{"formula": "SrAlGaB2O7", "sg": "R3", "xc": "r2SCAN meta-GGA", "remark": "doubtful: the cell and its end members may not have kept one structure", "excess enthalpy over a mechanical mixture of R32 SrGa2B2O7 and R32 SrAl2B2O7 [meV/atom]": -1.533}